Task: estimate the HSEsol result for In_i^× in ScInSi2O7 [C2] (33 atoms per supercell).
Answer: calculated max. energy gap near EF 1.969 eV, calculated energy gap between occupied and unoccupied states 1.116 eV, M_tot per cell 1 Bohr magnetons and maximum local spin moment 0.075 Bohr magnetons

Task: estimate the B3LYP result for Ga4AlAs5 [R3m].
Answer: calculated max. energy gap near EF 1.730 eV and calculated energy gap between occupied and unoccupied states 1.730 eV
In the lab, Al0.2Ga0.8As (alloy, F-43m) shows a band gap of 1.76 eV (film, low temperature, -400 mV bias, photocurrent onset).

Q: What does HSE06@PBE give for Si_As in Na3AsSe3 [P2_13] (1 out of 4) (remark: doubtful)?
A: The calculated max. energy gap near EF is 1.426 eV.

Q: What does HSE give for Fe_Ga in GaAs [P3m1] (1 out of 18) (remark: doubtful: the k-mesh, or the interpolation on it, may be too coarse)?
A: The calculated max. energy gap near EF is 0.464 eV, the calculated energy gap between occupied and unoccupied states is 0.464 eV, the M_tot per cell is 1 Bohr magnetons and the maximum local spin moment is 2.297 Bohr magnetons.
In the lab, undoped GaAs (cubic, F-43m) shows a band gap of 1.4 eV (298 K).

Task: estimate the GGA-PBEsol result for Na_Nb^× (site 2 of 2) in NaLiNb2O6 [R3] (40 atoms per supercell).
Answer: calculated max. energy gap near EF 2.206 eV and calculated energy gap between occupied and unoccupied states 0.000 eV

Q: What does HSE06@PBE give for CdZnS2 [P3m1]?
A: The calculated max. energy gap near EF is 2.443 eV and the calculated energy gap between occupied and unoccupied states is 2.443 eV.

Q: What does vdW-DF-C09 give for Pb2SnI6 [P3m1]?
A: The calculated max. energy gap near EF is 1.997 eV and the calculated energy gap between occupied and unoccupied states is 1.997 eV.

Task: estimate the GGA-PBEsol result for α-cristobalite-like CO2.
Answer: calculated max. energy gap near EF 6.565 eV and calculated energy gap between occupied and unoccupied states 6.565 eV